| Crystal | Space group | Functional | Conduction-band effective mass [m_0] |
|---|---|---|---|
| BaCaPtO3 | C2/m, #12 | r²SCAN | 0.44 |